First-principles data

[r2SCAN+rVV10] Bi5SbSe4Te5 (P3m1, trigonal): calculated widest gap in the density of states around E_F = 0.555 eV, calculated electronic gap between occupied and empty levels = 0.555 eV